Relaxed structures from a DFT study of Nb on Pd's site at the 1/2⟨110⟩ edge dislocation in Pd (Fm-3m)

They can include metastable forms and reference structures, such as a clean host or a free molecule. Learned potentials proposed many of the starting structures, and made any amorphous part.

The defect in the dipole's cell (NbPd743), relaxed in PBEsol with the first 502 atoms held:
744
Lattice="42.7653 0 0 0.0709 26.8455 2.3746 0 0 9.4982" pbc="T T T"
Pd 19.952 1.072 0.744
Pd 17.099 1.223 0.717
Pd 42.672 1.163 0.729
Pd 2.759 1.301 0.702
Pd 5.615 1.403 0.681
Pd 8.49 1.445 0.675
Pd 11.375 1.429 0.677
Pd 14.242 1.353 0.69
Pd 28.56 7.422 0.691
Pd 31.296 7.415 0.692
Pd 34.032 7.45 0.688
Pd 25.825 7.469 0.686
Pd 36.768 7.527 0.678
Pd 23.094 7.56 0.677
Pd 17.703 7.836 0.699
Pd 2.09 7.926 0.721
Pd 25.638 0.809 0.789
Pd 22.799 0.926 0.769
Pd 15.075 7.994 0.783
Pd 4.701 8.055 0.832
Pd 12.482 8.064 0.921
Pd 9.889 8.043 1.013
Pd 7.291 8.064 0.969
Pd 1.243 3.424 1.444
Pd 15.761 3.484 1.424
Pd 4.111 3.552 1.403
Pd 7.01 3.616 1.367
Pd 9.948 3.619 1.358
Pd 12.875 3.589 1.381
Pd 29.904 2.946 1.537
Pd 27.099 2.981 1.532
Pd 32.707 2.965 1.535
Pd 35.514 3.035 1.523
Pd 24.288 3.066 1.517
Pd 38.33 3.146 1.502
Pd 21.464 3.19 1.493
Pd 18.623 3.336 1.463
Pd 41.16 3.28 1.475
Pd 27.237 9.691 1.487
Pd 24.538 9.759 1.493
Pd 21.853 9.876 1.502
Pd 19.187 10.027 1.525
Pd 40.721 9.968 1.505
Pd 0.616 10.122 1.538
Pd 16.535 10.191 1.566
Pd 3.267 10.27 1.586
Pd 5.924 10.349 1.65
Pd 13.882 10.313 1.624
Pd 22.004 16.691 1.582
Pd 19.348 16.853 1.617
Pd 16.674 16.993 1.633
Pd 3.171 17.056 1.639
Pd 5.872 17.128 1.643
Pd 11.281 17.143 1.644
Pd 13.982 17.092 1.639
Pd 8.577 17.154 1.645
Pd 11.226 10.348 1.686
Pd 8.577 10.352 1.699
Pd 8.475 5.786 1.98
Pd 11.438 5.781 2
Pd 14.426 5.729 2.107
Pd 5.493 5.775 2.059
Pd 39.642 5.413 2.242
Pd 20.17 5.457 2.229
Pd 42.453 5.544 2.21
Pd 17.334 5.599 2.187
Pd 2.546 5.68 2.16
Pd 25.754 5.236 2.28
Pd 28.529 5.183 2.29
Pd 31.3 5.176 2.292
Pd 34.073 5.216 2.284
Pd 22.97 5.331 2.259
Pd 36.852 5.298 2.267
Pd 23.247 12.076 2.317
Pd 20.579 12.222 2.337
Pd 4.317 26.004 2.342
Pd 12.827 26.043 2.337
Pd 7.152 26.075 2.332
Pd 9.99 26.089 2.332
Pd 17.918 12.384 2.362
Pd 1.894 12.47 2.375
Pd 15.253 12.525 2.39
Pd 4.564 12.58 2.404
Pd 7.238 12.622 2.434
Pd 9.909 12.623 2.443
Pd 12.581 12.602 2.422
Pd 20.831 19.043 2.447
Pd 4.473 19.346 2.444
Pd 15.414 19.299 2.449
Pd 7.209 19.397 2.438
Pd 9.945 19.406 2.438
Pd 12.681 19.374 2.441
Pd 24.215 25.512 2.43
Pd 21.361 25.654 2.402
Pd 18.509 25.806 2.376
Pd 1.48 25.888 2.362
Pd 15.665 25.943 2.352
Pd 18.136 19.185 2.457
Pd 9.933 1.444 3.05
Pd 21.734 7.62 3.048
Pd 38.132 7.58 3.047
Pd 40.849 7.706 3.042
Pd 21.376 0.997 3.132
Pd 18.526 1.148 3.105
Pd 41.248 1.09 3.115
Pd 1.333 1.235 3.09
Pd 15.671 1.293 3.078
Pd 4.186 1.359 3.065
Pd 7.05 1.432 3.051
Pd 12.811 1.399 3.056
Pd 27.192 7.44 3.064
Pd 29.928 7.414 3.066
Pd 32.664 7.428 3.065
Pd 24.458 7.51 3.056
Pd 35.4 7.484 3.058
Pd 0.767 7.849 3.065
Pd 19.036 7.759 3.056
Pd 16.382 7.917 3.107
Pd 3.401 8 3.143
Pd 21.947 14.417 3.14
Pd 27.057 0.769 3.169
Pd 24.219 0.863 3.154
Pd 13.777 8.047 3.224
Pd 19.286 14.579 3.166
Pd 16.62 14.729 3.186
Pd 3.207 14.797 3.197
Pd 13.942 14.833 3.203
Pd 5.89 14.87 3.212
Pd 8.575 14.893 3.223
Pd 11.259 14.882 3.219
Pd 3.027 21.535 3.233
Pd 16.91 21.475 3.249
Pd 5.805 21.612 3.218
Pd 8.577 21.646 3.212
Pd 11.348 21.633 3.215
Pd 14.124 21.575 3.226
Pd 5.997 8.076 3.279
Pd 22.554 21.204 3.323
Pd 19.713 21.346 3.279
Pd 8.589 8.047 3.383
Pd 11.187 8.053 3.356
Pd 8.476 3.621 3.733
Pd 11.417 3.611 3.74
Pd 17.194 3.412 3.819
Pd 42.581 3.352 3.835
Pd 2.674 3.493 3.799
Pd 14.322 3.546 3.776
Pd 5.555 3.595 3.758
Pd 31.305 2.949 3.912
Pd 25.695 3.018 3.901
Pd 28.502 2.957 3.91
Pd 34.11 2.994 3.905
Pd 22.878 3.124 3.88
Pd 36.921 3.086 3.888
Pd 39.743 3.211 3.863
Pd 20.046 3.261 3.853
Pd 25.887 9.719 3.865
Pd 23.193 9.812 3.871
Pd 20.518 9.949 3.886
Pd 42.053 10.044 3.894
Pd 17.86 10.109 3.918
Pd 1.941 10.2 3.935
Pd 4.595 10.321 3.991
Pd 12.553 10.34 4.032
Pd 15.209 10.262 3.968
Pd 20.678 16.774 3.976
Pd 18.014 16.927 4.001
Pd 15.33 17.049 4.011
Pd 4.52 17.098 4.015
Pd 7.224 17.146 4.019
Pd 12.632 17.124 4.016
Pd 9.929 17.153 4.02
Pd 21.264 23.466 4.046
Pd 18.42 23.614 4.015
Pd 1.553 23.69 3.998
Pd 15.594 23.741 3.99
Pd 4.367 23.796 3.978
Pd 12.782 23.831 3.973
Pd 7.174 23.86 3.968
Pd 9.977 23.872 3.967
Pd 9.901 10.349 4.076
Pd 7.252 10.355 4.055
Pd 6.989 5.788 4.382
Pd 9.954 5.783 4.352
Pd 12.933 5.767 4.423
Pd 4.006 5.738 4.491
Pd 15.892 5.67 4.529
Pd 24.363 5.279 4.645
Pd 21.572 5.391 4.62
Pd 38.245 5.352 4.63
Pd 18.758 5.527 4.585
Pd 41.043 5.477 4.601
Pd 1.108 5.613 4.563
Pd 27.142 5.204 4.661
Pd 29.914 5.174 4.666
Pd 32.686 5.19 4.664
Pd 35.461 5.252 4.652
Pd 24.585 12.019 4.683
Pd 21.912 12.145 4.7
Pd 19.249 12.303 4.723
Pd 0.562 12.397 4.736
Pd 42.824 25.82 4.747
Pd 17.086 25.878 4.738
Pd 2.899 25.951 4.726
Pd 5.735 26.046 4.71
Pd 14.246 25.999 4.718
Pd 8.571 26.089 4.706
Pd 11.409 26.073 4.708
Pd 3.228 12.533 4.763
Pd 16.587 12.46 4.75
Pd 5.901 12.609 4.794
Pd 8.574 12.625 4.817
Pd 11.244 12.617 4.81
Pd 13.917 12.572 4.78
Pd 22.162 18.965 4.8
Pd 19.489 19.117 4.83
Pd 16.778 19.246 4.829
Pd 3.105 19.305 4.824
Pd 14.048 19.342 4.819
Pd 5.841 19.377 4.815
Pd 8.577 19.406 4.812
Pd 11.313 19.395 4.813
Pd 22.787 25.58 4.791
Pd 19.934 25.73 4.764
Pd 5.615 1.403 5.43
Pd 8.49 1.445 5.424
Pd 11.375 1.429 5.426
Pd 14.242 1.353 5.44
Pd 28.56 7.422 5.44
Pd 31.296 7.415 5.441
Pd 34.032 7.45 5.437
Pd 25.825 7.469 5.435
Pd 36.768 7.527 5.427
Pd 23.094 7.56 5.426
Pd 39.493 7.641 5.417
Pd 20.381 7.686 5.423
Pd 17.703 7.836 5.448
Pd 42.196 7.776 5.423
Pd 25.638 0.809 5.538
Pd 22.799 0.926 5.518
Pd 19.952 1.072 5.493
Pd 17.099 1.223 5.466
Pd 42.672 1.163 5.478
Pd 2.759 1.301 5.452
Pd 2.09 7.926 5.47
Pd 15.075 7.994 5.532
Pd 23.279 14.343 5.501
Pd 20.617 14.498 5.528
Pd 4.701 8.055 5.581
Pd 1.869 14.739 5.564
Pd 17.954 14.658 5.551
Pd 4.548 14.841 5.579
Pd 15.282 14.788 5.569
Pd 7.233 14.886 5.593
Pd 9.917 14.891 5.597
Pd 12.601 14.864 5.586
Pd 18.308 21.413 5.638
Pd 15.515 21.529 5.611
Pd 4.417 21.579 5.599
Pd 7.191 21.635 5.588
Pd 9.963 21.645 5.587
Pd 12.735 21.609 5.594
Pd 7.291 8.064 5.718
Pd 12.482 8.064 5.67
Pd 21.126 21.276 5.673
Pd 9.889 8.043 5.763
Pd 7.01 3.616 6.116
Pd 9.948 3.619 6.107
Pd 12.875 3.589 6.13
Pd 21.464 3.19 6.242
Pd 18.623 3.336 6.212
Pd 41.16 3.28 6.225
Pd 1.243 3.424 6.193
Pd 15.761 3.484 6.173
Pd 4.111 3.552 6.153
Pd 27.237 9.691 6.236
Pd 24.538 9.759 6.242
Pd 29.904 2.946 6.286
Pd 27.099 2.981 6.281
Pd 32.707 2.965 6.284
Pd 35.514 3.035 6.272
Pd 24.288 3.066 6.266
Pd 38.33 3.146 6.251
Pd 21.853 9.876 6.251
Pd 19.187 10.027 6.274
Pd 40.721 9.968 6.254
Pd 0.616 10.122 6.287
Pd 16.535 10.191 6.316
Pd 3.267 10.27 6.336
Pd 22.004 16.691 6.331
Pd 5.771 23.834 6.346
Pd 8.575 23.873 6.341
Pd 11.379 23.858 6.343
Pd 5.924 10.349 6.399
Pd 11.226 10.348 6.435
Pd 13.882 10.313 6.373
Pd 8.577 10.352 6.448
Pd 19.348 16.853 6.366
Pd 16.674 16.993 6.382
Pd 3.171 17.056 6.388
Pd 5.872 17.128 6.392
Pd 11.281 17.143 6.393
Pd 13.982 17.092 6.388
Pd 8.577 17.154 6.395
Pd 22.693 23.391 6.439
Pd 19.839 23.541 6.404
Pd 2.961 23.748 6.362
Pd 17.005 23.681 6.376
Pd 14.187 23.792 6.355
Pd 8.475 5.786 6.729
Pd 11.438 5.781 6.749
Pd 5.493 5.775 6.808
Pd 17.334 5.599 6.937
Pd 2.546 5.68 6.909
Pd 14.426 5.729 6.856
Pd 25.754 5.236 7.029
Pd 28.529 5.183 7.039
Pd 31.3 5.176 7.041
Pd 34.073 5.216 7.034
Pd 22.97 5.331 7.008
Pd 36.852 5.298 7.016
Pd 39.642 5.413 6.991
Pd 20.17 5.457 6.978
Pd 42.453 5.544 6.959
Pd 23.247 12.076 7.066
Pd 20.579 12.222 7.086
Pd 17.918 12.384 7.111
Pd 1.894 12.47 7.124
Pd 15.253 12.525 7.139
Pd 18.509 25.806 7.125
Pd 1.48 25.888 7.111
Pd 15.665 25.943 7.102
Pd 4.317 26.004 7.091
Pd 12.827 26.043 7.086
Pd 7.152 26.075 7.082
Pd 9.99 26.089 7.081
Pd 4.564 12.58 7.153
Pd 7.238 12.622 7.183
Pd 9.909 12.623 7.192
Pd 12.581 12.602 7.171
Pd 20.831 19.043 7.196
Pd 18.136 19.185 7.206
Pd 4.473 19.346 7.193
Pd 15.414 19.299 7.198
Pd 7.209 19.397 7.187
Pd 9.945 19.406 7.187
Pd 12.681 19.374 7.19
Pd 24.215 25.512 7.179
Pd 21.361 25.654 7.152
Pd 1.333 1.235 7.839
Pd 15.671 1.293 7.827
Pd 4.186 1.359 7.814
Pd 7.05 1.432 7.799
Pd 9.933 1.444 7.799
Pd 12.811 1.399 7.805
Pd 27.192 7.44 7.813
Pd 29.928 7.414 7.815
Pd 32.664 7.428 7.814
Pd 24.458 7.51 7.805
Pd 35.4 7.484 7.807
Pd 21.734 7.62 7.797
Pd 38.132 7.58 7.796
Pd 40.849 7.706 7.791
Pd 0.767 7.849 7.814
Pd 19.036 7.759 7.804
Pd 27.057 0.769 7.918
Pd 24.219 0.863 7.903
Pd 21.376 0.997 7.88
Pd 18.526 1.148 7.854
Pd 41.248 1.09 7.864
Pd 16.382 7.917 7.856
Pd 3.401 8 7.892
Pd 21.947 14.417 7.889
Pd 19.286 14.579 7.915
Pd 16.62 14.729 7.935
Pd 3.207 14.797 7.946
Pd 13.777 8.047 7.973
Pd 5.997 8.076 8.028
Pd 13.942 14.833 7.953
Pd 5.89 14.87 7.961
Pd 8.575 14.893 7.972
Pd 11.259 14.883 7.968
Pd 19.713 21.346 8.029
Pd 3.027 21.535 7.982
Pd 16.91 21.475 7.998
Pd 5.805 21.612 7.967
Pd 8.577 21.646 7.961
Pd 11.348 21.633 7.964
Pd 14.124 21.575 7.975
Pd 8.589 8.047 8.132
Pd 11.187 8.053 8.105
Pd 22.554 21.204 8.073
Pd 2.674 3.493 8.548
Pd 14.322 3.546 8.525
Pd 5.555 3.595 8.507
Pd 8.476 3.621 8.482
Pd 11.417 3.611 8.489
Pd 22.878 3.124 8.629
Pd 36.921 3.086 8.637
Pd 39.743 3.211 8.612
Pd 20.046 3.261 8.602
Pd 17.194 3.412 8.568
Pd 42.581 3.352 8.584
Pd 25.887 9.719 8.614
Pd 23.193 9.812 8.62
Pd 20.518 9.949 8.635
Pd 42.053 10.044 8.642
Pd 31.305 2.949 8.66
Pd 25.695 3.018 8.65
Pd 28.502 2.957 8.659
Pd 34.11 2.994 8.654
Pd 17.86 10.109 8.667
Pd 1.941 10.2 8.684
Pd 4.595 10.321 8.74
Pd 15.209 10.262 8.717
Pd 20.678 16.774 8.725
Pd 18.014 16.927 8.75
Pd 1.553 23.69 8.748
Pd 15.594 23.741 8.739
Pd 4.367 23.796 8.727
Pd 12.782 23.831 8.722
Pd 7.174 23.86 8.717
Pd 9.977 23.872 8.716
Pd 9.901 10.349 8.825
Pd 12.553 10.34 8.781
Pd 7.252 10.355 8.804
Pd 15.33 17.049 8.76
Pd 4.52 17.098 8.764
Pd 7.224 17.146 8.768
Pd 12.632 17.124 8.765
Pd 9.929 17.153 8.769
Pd 21.264 23.466 8.795
Pd 18.42 23.614 8.764
Pd 6.989 5.788 9.131
Pd 9.954 5.783 9.101
Pd 4.006 5.738 9.24
Pd 12.933 5.767 9.172
Pd 18.758 5.527 9.334
Pd 1.108 5.613 9.312
Pd 15.892 5.67 9.278
Pd 27.142 5.204 9.41
Pd 29.914 5.174 9.415
Pd 32.686 5.19 9.413
Pd 24.363 5.279 9.394
Pd 35.461 5.252 9.401
Pd 21.572 5.391 9.368
Pd 38.245 5.352 9.379
Pd 41.043 5.477 9.35
Pd 24.585 12.02 9.431
Pd 21.912 12.145 9.449
Pd 19.249 12.303 9.472
Pd 0.562 12.397 9.485
Pd 3.228 12.533 9.512
Pd 16.587 12.46 9.499
Pd 5.901 12.609 9.543
Pd 13.917 12.572 9.529
Pd 22.162 18.965 9.549
Pd 22.787 25.58 9.54
Pd 19.934 25.73 9.513
Pd 42.824 25.82 9.496
Pd 17.086 25.878 9.487
Pd 2.899 25.951 9.474
Pd 5.735 26.046 9.459
Pd 14.246 25.999 9.467
Pd 8.571 26.089 9.455
Pd 11.409 26.073 9.457
Pd 8.574 12.625 9.566
Pd 11.244 12.617 9.559
Pd 19.489 19.117 9.579
Pd 16.778 19.246 9.578
Pd 3.105 19.305 9.573
Pd 14.048 19.342 9.568
Pd 5.841 19.377 9.564
Pd 8.577 19.406 9.561
Pd 11.313 19.395 9.562
Pd 39.493 7.641 10.166
Pd 20.381 7.686 10.172
Pd 42.196 7.776 10.172
Pd 23.279 14.343 10.25
Pd 20.617 14.498 10.277
Pd 1.869 14.739 10.313
Pd 17.954 14.658 10.3
Pd 4.548 14.841 10.328
Pd 15.282 14.788 10.318
Pd 7.233 14.886 10.342
Pd 9.917 14.891 10.346
Pd 12.601 14.864 10.335
Pd 4.417 21.579 10.348
Pd 7.191 21.635 10.337
Pd 9.963 21.645 10.336
Pd 12.735 21.609 10.343
Pd 21.126 21.276 10.422
Pd 18.308 21.413 10.386
Pd 15.515 21.529 10.36
Pd 2.961 23.748 11.111
Pd 17.005 23.681 11.125
Pd 5.771 23.834 11.095
Pd 14.187 23.792 11.104
Pd 8.575 23.873 11.09
Pd 11.379 23.858 11.092
Pd 22.693 23.391 11.188
Pd 19.839 23.541 11.153
Pd 28.473 0.745 0.798
Pd 31.312 0.736 0.799
Pd 34.149 0.782 0.794
Pd 36.984 0.883 0.777
Pd 39.825 1.018 0.753
Pd 29.942 9.666 1.483
Pd 32.646 9.682 1.485
Pd 35.347 9.735 1.488
Pd 38.043 9.829 1.492
Pd 24.655 16.541 1.532
Pd 27.313 16.473 1.47
Pd 35.272 16.544 1.508
Pd 37.935 16.63 1.566
Pd 40.589 16.79 1.606
Pd 0.489 16.938 1.628
Pd 28.672 18.762 2.15
Pd 31.31 18.793 2.122
Nb 33.897 18.755 2.211
Pd 28.61 11.935 2.283
Pd 31.293 11.935 2.279
Pd 25.926 11.977 2.299
Pd 33.977 11.969 2.289
Pd 36.66 12.037 2.305
Pd 39.333 12.162 2.32
Pd 41.997 12.318 2.346
Pd 26.076 18.762 2.274
Pd 36.465 18.838 2.351
Pd 23.478 18.882 2.391
Pd 39.127 18.981 2.434
Pd 35.695 25.47 2.441
Pd 38.551 25.601 2.413
Pd 41.4 25.746 2.385
Pd 41.808 19.131 2.458
Pd 1.746 19.255 2.454
Pd 27.072 25.414 2.455
Pd 29.947 25.383 2.461
Pd 32.831 25.394 2.459
Pd 38.404 0.947 3.14
Pd 27.287 14.212 3.079
Pd 29.959 14.201 3.057
Pd 32.629 14.22 3.064
Pd 24.614 14.281 3.112
Pd 35.303 14.262 3.094
Pd 37.975 14.36 3.125
Pd 29.892 0.734 3.175
Pd 32.732 0.752 3.172
Pd 35.567 0.827 3.161
Pd 40.637 14.514 3.152
Pd 0.535 14.669 3.178
Pd 37.326 21.152 3.347
Pd 40.191 21.29 3.291
Pd 0.238 21.426 3.26
Pd 25.468 21.078 3.414
Pd 28.45 21.037 3.518
Pd 34.335 21.007 3.461
Pd 31.387 21.052 3.542
Pd 28.637 16.471 3.817
Pd 31.284 16.483 3.804
Pd 33.94 16.513 3.83
Pd 28.59 9.675 3.859
Pd 31.294 9.671 3.857
Pd 33.997 9.703 3.86
Pd 36.697 9.777 3.863
Pd 39.385 9.895 3.87
Pd 25.982 16.496 3.877
Pd 23.329 16.61 3.934
Pd 36.611 16.558 3.911
Pd 39.263 16.709 3.962
Pd 41.92 16.868 3.994
Pd 1.828 17.002 4.01
Pd 41.485 23.556 4.025
Pd 27.009 23.224 4.134
Pd 32.867 23.213 4.149
Pd 24.126 23.32 4.088
Pd 35.765 23.269 4.096
Pd 38.636 23.409 4.059
Pd 29.929 23.212 4.16
Pd 29.974 18.781 4.491
Pd 32.59 18.783 4.503
Pd 27.377 18.754 4.576
Pd 29.952 11.932 4.653
Pd 32.635 11.945 4.657
Pd 27.268 11.951 4.665
Pd 35.319 11.991 4.671
Pd 37.998 12.092 4.686
Pd 40.666 12.24 4.706
Pd 24.784 18.809 4.714
Pd 35.186 18.763 4.656
Pd 37.798 18.903 4.767
Pd 40.454 19.059 4.824
Pd 0.386 19.197 4.834
Pd 28.505 25.391 4.835
Pd 31.39 25.386 4.835
Pd 34.27 25.424 4.825
Pd 25.641 25.455 4.819
Pd 37.125 25.532 4.802
Pd 39.976 25.672 4.773
Pd 28.624 14.202 5.44
Pd 31.295 14.203 5.431
Pd 28.473 0.744 5.548
Pd 31.313 0.733 5.548
Pd 34.15 0.782 5.543
Pd 36.984 0.882 5.526
Pd 39.825 1.017 5.502
Pd 25.95 14.238 5.47
Pd 33.967 14.219 5.455
Pd 36.641 14.294 5.485
Pd 39.306 14.435 5.514
Pd 41.967 14.595 5.54
Pd 41.598 21.36 5.65
Pd 1.633 21.484 5.621
Pd 23.999 21.133 5.735
Pd 38.766 21.218 5.689
Pd 26.963 21.045 5.849
Pd 35.864 21.082 5.768
Pd 29.926 21.037 5.915
Pd 32.868 21.041 5.9
Pd 29.941 9.666 6.231
Pd 32.646 9.678 6.232
Pd 35.348 9.73 6.235
Pd 38.043 9.829 6.239
Pd 27.313 16.475 6.219
Pd 29.965 16.473 6.176
Pd 32.618 16.478 6.186
Pd 35.277 16.505 6.249
Pd 24.656 16.543 6.283
Pd 37.934 16.628 6.312
Pd 40.586 16.792 6.355
Pd 0.487 16.94 6.379
Pd 40.061 23.482 6.416
Pd 0.137 23.626 6.385
Pd 28.466 23.208 6.526
Pd 31.401 23.207 6.532
Pd 34.326 23.23 6.499
Pd 25.565 23.261 6.487
Pd 37.201 23.334 6.451
Pd 28.676 18.764 6.898
Pd 31.277 18.771 6.87
Pd 28.609 11.934 7.031
Pd 31.294 11.929 7.027
Pd 25.925 11.977 7.048
Pd 33.978 11.953 7.041
Pd 26.085 18.763 7.022
Pd 33.885 18.753 6.963
Pd 36.66 12.031 7.054
Pd 39.334 12.161 7.069
Pd 41.998 12.319 7.095
Pd 36.491 18.82 7.097
Pd 23.48 18.883 7.14
Pd 41.4 25.746 7.134
Pd 39.116 18.983 7.182
Pd 41.794 19.132 7.208
Pd 1.743 19.256 7.204
Pd 27.072 25.414 7.205
Pd 29.949 25.379 7.21
Pd 32.835 25.397 7.203
Pd 35.697 25.471 7.189
Pd 38.549 25.598 7.161
Pd 27.288 14.212 7.828
Pd 29.959 14.193 7.806
Pd 32.631 14.203 7.813
Pd 35.305 14.247 7.845
Pd 29.894 0.731 7.922
Pd 32.731 0.75 7.921
Pd 35.566 0.826 7.911
Pd 38.404 0.947 7.889
Pd 24.614 14.282 7.861
Pd 37.975 14.356 7.875
Pd 40.637 14.515 7.901
Pd 0.535 14.67 7.927
Pd 40.186 21.291 8.043
Pd 0.235 21.425 8.009
Pd 37.324 21.145 8.098
Pd 34.375 21.048 8.206
Pd 25.47 21.077 8.162
Pd 28.452 21.034 8.269
Pd 31.402 21.028 8.287
Pd 31.292 16.466 8.548
Pd 28.589 9.672 8.607
Pd 31.294 9.666 8.606
Pd 33.997 9.7 8.61
Pd 36.696 9.773 8.612
Pd 39.385 9.892 8.619
Pd 25.986 16.496 8.626
Pd 28.643 16.468 8.567
Pd 33.949 16.481 8.588
Pd 23.33 16.61 8.682
Pd 36.607 16.557 8.661
Pd 39.258 16.71 8.712
Pd 41.917 16.869 8.743
Pd 1.828 17.002 8.758
Pd 24.126 23.32 8.837
Pd 38.632 23.408 8.807
Pd 41.484 23.556 8.774
Pd 27.012 23.223 8.884
Pd 29.937 23.203 8.905
Pd 32.869 23.207 8.894
Pd 35.765 23.278 8.852
Pd 32.592 18.749 9.283
Pd 27.38 18.752 9.33
Pd 29.978 18.77 9.25
Pd 27.267 11.949 9.413
Pd 29.949 11.922 9.4
Pd 32.635 11.942 9.407
Pd 35.319 11.992 9.422
Pd 38 12.084 9.434
Pd 35.181 18.777 9.431
Pd 40.667 12.238 9.455
Pd 24.785 18.809 9.462
Pd 37.8 18.901 9.527
Pd 39.974 25.672 9.522
Pd 40.453 19.061 9.578
Pd 0.385 19.197 9.581
Pd 28.509 25.388 9.583
Pd 31.394 25.377 9.583
Pd 34.266 25.424 9.575
Pd 25.642 25.455 9.568
Pd 37.123 25.532 9.551
Pd 25.951 14.238 10.219
Pd 28.624 14.198 10.189
Pd 31.293 14.196 10.179
Pd 33.966 14.236 10.204
Pd 36.642 14.293 10.234
Pd 39.306 14.432 10.262
Pd 41.967 14.594 10.289
Pd 38.763 21.219 10.441
Pd 41.6 21.36 10.399
Pd 1.634 21.484 10.369
Pd 23.998 21.133 10.484
Pd 35.861 21.11 10.519
Pd 26.96 21.045 10.597
Pd 32.877 20.999 10.647
Pd 29.918 21.037 10.659
Pd 29.968 16.473 10.927
Pd 32.623 16.509 10.948
Pd 0.137 23.626 11.134
Pd 25.565 23.261 11.235
Pd 37.205 23.342 11.205
Pd 40.062 23.482 11.164
Pd 28.469 23.209 11.274
Pd 31.403 23.203 11.282
Pd 34.311 23.228 11.254
